{"compound": "Sc₃Zn₄SnSi", "space_group": "P6̄, hexagonal", "method": "GGA-PBEsol", "average DOS within approximately ±0.4 eV of the Fermi level [states/eV per atom]": 0.397, "isotropic shear modulus μ (Hill approximation) [GPa]": 63.82, "Young's modulus (Voigt–Reuss–Hill average) [GPa]": 156.4, "maximum zone-centre vibrational frequency of the computational cell [cm-1]": 329.8, "mixing enthalpy with respect to P6̄2m Sc₃Zn₄Si₂ and P6̄2m Sc₃Zn₄Sn₂ [meV per atom]": 4.400, "VRH Poisson's ratio": 0.225}
{"compound": "Ru₅Pt", "space_group": "P6̄2m, hexagonal", "system": "Ir substituting for Ru (next to 3 Pt and 9 Ru), substituted fraction x = 1/30", "method": "GGA-PBEsol", "average DOS within approximately ±0.4 eV of the Fermi level [states/eV per atom]": 0.937}
{"compound": "MoP (molybdenum monophosphide)", "space_group": "P6̄m2, hexagonal", "system": "Ru substituting for Mo, substituted fraction x = 1/27", "method": "r2SCAN meta-GGA", "average DOS within approximately ±0.4 eV of the Fermi level [states/eV per atom]": 0.380}
{"compound": "LiTiPtGa", "space_group": "P4/nmm, tetragonal", "method": "GGA-PBEsol", "average DOS within approximately ±0.4 eV of the Fermi level [states/eV per atom]": 0.450}
{"compound": "Hf₃Ir", "space_group": "Pm3̄n, cubic", "method": "r2SCAN meta-GGA", "average DOS within approximately ±0.4 eV of the Fermi level [states/eV per atom]": 1.031}
{"compound": "HfRhGe", "space_group": "P31m, trigonal", "system": "neutral Rh-on-Hf antisite defect, supercell of 27 atoms", "method": "GGA-PBEsol", "average DOS within approximately ±0.4 eV of the Fermi level [states/eV per atom]": 0.554}
{"compound": "CsUCuS3", "space_group": "Cmcm", "method": "SOGGA", "average DOS within approximately ±0.4 eV of the Fermi level [states/eV per atom]": 0.946, "DOS spin polarization near EF [%]": 96.06, "maximum spin magnetic moment on a single atom [μ_B]": 1.944}
{"compound": "Mo12RhPb3", "space_group": "Fm-3", "method": "MS-PBEl", "average DOS within approximately ±0.4 eV of the Fermi level [states/eV per atom]": 0.733}
{"compound": "LaYPd₂", "space_group": "P4/mmm, tetragonal", "system": "Ni substituting for Pd, substituted fraction x = 1/16", "method": "GGA-PBEsol", "average DOS within approximately ±0.4 eV of the Fermi level [states/eV per atom]": 0.795}
{"compound": "Ge₂BiInTe₅", "space_group": "P3m1, trigonal", "system": "neutral Te vacancy (site 4 of 5), supercell of 36 atoms", "method": "DFT-LDA", "average DOS within approximately ±0.4 eV of the Fermi level [states/eV per atom]": 0.330}
{"compound": "HfNb₂V₃N₆", "space_group": "P3m1, trigonal", "system": "Sb substituting for Nb (site 2 of 2), substituted fraction x = 1/8", "method": "vdW-DF-C09", "average DOS within approximately ±0.4 eV of the Fermi level [states/eV per atom]": 0.408}
{"compound": "Y2TiPd9", "space_group": "P4/mmm", "method": "DFT-LDA", "average DOS within approximately ±0.4 eV of the Fermi level [states/eV per atom]": 0.534}
{"compound": "ordered In₁.₅Al₁.₅NAs₂", "space_group": "P3m1, trigonal", "method": "r2SCAN+SOC", "average DOS within approximately ±0.4 eV of the Fermi level [states/eV per atom]": 0.053}
{"compound": "Au₄In₇Bi", "space_group": "P4̄3m, cubic", "system": "Sn substituting for Bi, substituted fraction x = 1/4", "method": "GGA-PBEsol", "remark": "doubtful", "average DOS within approximately ±0.4 eV of the Fermi level [states/eV per atom]": 0.326}
{"compound": "AuCu₄MgZn₃", "space_group": "Fmm2, orthorhombic", "method": "GGA-PBEsol", "average DOS within approximately ±0.4 eV of the Fermi level [states/eV per atom]": 0.281, "mixing enthalpy with respect to I4/mmm AuCu₄Zn₄ and I4/mmm AuCu₄Mg₄ [meV per atom]": -9.669}
{"compound": "Ti5Ru3CoCu3", "space_group": "P4mm", "method": "r2SCAN meta-GGA", "average DOS within approximately ±0.4 eV of the Fermi level [states/eV per atom]": 0.831, "DOS spin polarization near EF [%]": -10.97, "maximum spin magnetic moment on a single atom [μ_B]": 1.462}